DFT results

Compound, Symmetry, System, Theory, Remark, Result
zinc-blende Si0.5Ge0.5, -, "Co on the Si site, an ordered alloy, in its lowest form at each charge", HSE06, not checked against measurements, "isotropic principal value of the elastic dipole (positive if it expands the crystal) (charge -2, Fermi level at the valence band top) 1.3 eV"
solid Zn2(C10H12NO)2(Et)2 (C10H12NO has SMILES CC(C)N=c1cccccc1[O-]), -, "molecular crystal, space group P-1, 1 formula unit per primitive cell", rev-vdW-DF2, -, mean Zn-N bond length 1.994 Å; mean Zn-O bond length 2.148 Å; mean Zn-C bond length 1.971 Å; shortest intermolecular H-H contact 2.05 Å; shortest intermolecular C-H contact 2.78 Å; shortest intermolecular C-C contact 3.44 Å
"hydroxylated α-cristobalite SiO2(101) (single silanols, 4.9 OH/nm²)", -, "band of the bend of OH bonded to Hf and Si (one mode per cell) at the reacting site after the step Hf-O-H* + SiCl4 → Hf-O-SiCl3* + HCl (earlier: HfCl4 binds at O-H and loses Cl as HCl, then H2O replaces the grafted group's Cl with OH, releasing HCl (three times)), 1.6 nm² cell", PBEsol, such values missed their lab check in r2SCAN+rVV10; the product may have lower forms, harmonic wavenumber 958 cm-1
"Pca2_1 Hf0.5Zr0.5O2:(Gd,Si) with 6.25% Gd and 3.12% Si on the cation sublattice and 1.56% charge-compensating V_O on the O sublattice", -, "stress-free, one quasi-random Zr15Hf14Gd2SiO63 cell, lowest unconstrained path found for polarization reversal in 32 formula units", LDA, not checked against measurements, switching barrier 22.8 meV per formula unit
"Ge(110), with one H on each top Ge atom", -, "etch step (*Ge)(*GeH)2GeF + HF(g) + HF(g) → (*Ge)(*GeH)GeF2 + *GeH2 + HF(g) (HF breaking the Ge-Ge chain bond, with a second HF as the proton's relay), 1.36 nm² cell", HSE06-D3(BJ)//r2SCAN+rVV10, r2SCAN+rVV10 missed its lab check on barriers, activation barrier (from the adsorbed state) 2.54 eV; transition-state energy (relative to the separated reactants) 1.73 eV; reverse barrier (from the adsorbed products) 1.52 eV
gas-phase reaction Sb(NiPr2)3 → SbH(NiPr2)2 + iPrN=CMe2, -, -, transition-state theory on PBE0-D3(BJ), not checked against measurements, log10 of the high-pressure rate constant in s⁻¹ (200 °C) -10.2; log10 of the high-pressure rate constant in s⁻¹ (300 °C) -6.0; log10 of the high-pressure rate constant in s⁻¹ (400 °C) -3.1
clean (110) surface of molybdenum, -, "TaCl5 adsorbed on a full inhibitor layer of aniline (bound by aniline → C6H6N* + ½ H2; 2.6 per nm²), 1.54 nm² cell", transition-state theory on optB88-vdW//r2SCAN+rVV10, not checked against measurements; with estimated vibrations, Arrhenius activation energy of molecular desorption (400 °C) 0.90 eV; log10 of the rate constant of molecular desorption in s⁻¹ (250 °C) 9.0; log10 of the rate constant of molecular desorption in s⁻¹ (400 °C) 10.9; log10 of the rate constant of molecular desorption in s⁻¹ (550 °C) 12.1
copper, Fm-3m, "solute Si on the (100) surface, unreconstructed, with the step along [011], on the vicinal (9 -1 1) surface with terraces 11.4 Å wide, one Si per 7.6 Å of step", r2SCAN+rVV10 on rescaled PBEsol geometries, not checked against measurements, "binding energy to the step (from its best terrace site to its best step site, positive if it gathers at steps) 0.15 eV; change in the step energy per length (on moving the Si from the terrace to the step) -20 meV/Å; log10 of the ratio of its best step site's occupancy to its best terrace site's (dilute Boltzmann estimate at 25 °C) 2.6; log10 of the ratio of its best step site's occupancy to its best terrace site's (dilute Boltzmann estimate at 200 °C) 1.6; log10 of the ratio of its best step site's occupancy to its best terrace site's (dilute Boltzmann estimate at 400 °C) 1.1"
gaseous RuHCl⁻, -, anion of: chlorohydridoruthenium, ωB97M-V//ωB97X-D3(BJ), -, ground-state spin multiplicity 4
gas-phase abstraction Ni(tmeda)Cl2 + CH3 → Ni(CH3N(CH3)CH2CHN(CH3)CH3)Cl2 + CH4, -, tmeda: tetramethylethylenediamine, r2SCAN-D4//ωB97X-D3(BJ), the same calculation in ωB97M-V missed its lab check on activation energies; spin-contaminated, "activation enthalpy at 298 K (from separated reactants, doublet path) 22.1 kJ/mol"
palladium silicide, P-62m, "O trapped at a vacancy of Pd, the lowest of the inequivalent Pd sites", r2SCAN+rVV10 on rescaled r2SCAN geometries, "not checked against measurements; the whole cell distorts, so it may depend much on the cell's size", log10 of the vacancies per host atom needed to trap half of the O (100 °C) -16.0; log10 of the vacancies per host atom needed to trap half of the O (400 °C) -8.8; log10 of the vacancies per host atom needed to trap half of the O (800 °C) -5.4
amorphous indium gallium zinc oxide with an atomic ratio of In:Ga:Zn = 4:1:1, -, "Ga atom (bonded to 4 O; to 5 O without the defect; 2.00 Å from the defect) at an O vacancy (charge 0; the missing O was bonded to 1 In and 2 Ga; nearest metals Ga at 1.4 Å, In at 1.9 Å, Ga at 2.0 Å, In at 3.5 Å and In at 3.6 Å)", r²SCAN, "such values missed their lab check; a learned potential made the glass; the sign means little, as η is near 1", quadrupole coupling C_Q of ⁷¹Ga -20.8 MHz; field-gradient asymmetry η 0.96
amorphous indium gallium zinc oxide with an atomic ratio of In:Ga:Zn = 1:1:2, -, "interstitial H (charge 0; as H on metal; nearest metals Zn at 1.8 Å, Ga at 2.7 Å, Zn at 2.9 Å, In at 2.9 Å and In at 3.2 Å)", LAK on r2SCAN geometries, not checked against measurements; a learned potential made the glass; the structure isn't a minimum in HSE06; this form is never the stable one in HSE06, "standard deviation of the whole ESR pattern from In, Ga and H hyperfine splittings 20.0 mT; standard deviation of the whole ESR pattern from In, Ga and H hyperfine splittings (without the nucleus that adds most) 5.1 mT; participation ratio of the spin (as a share of a cell of about 160 atoms) 0.030"
gaseous SrCp, -, name: (cyclopentadienyl)strontium, ωB97X-D3(BJ), -, zero-point energy 2.272 eV
"HF-covered hydroxylated anatase TiO2(001) (terminal OH density 4.7 nm⁻², HF coverage 3.1 nm⁻²)", -, 1.28 nm² cell, RPBE//r2SCAN+rVV10, -, shift of the vacuum level from the unmodified surface (against the potential deep in the slab) -0.12 eV
"breaking of the Si-Sn bond in a cluster model of SiGeSn, Si(OH)3-SnH3, on reaction with HF2⁻ in the aqueous phase", -, "3 further explicit waters, etchant at 1 mol/L, associative path", r2SCAN-D4/SMD//B3LYP-D4, "this method missed its lab check; in ωB97M-V/SMD it lies below a neighboring minimum, so is no barrier from that side", "Gibbs energy of the second transition state relative to the separated reactants (Si-Sn breaks, 25 °C) 15.8 kJ/mol"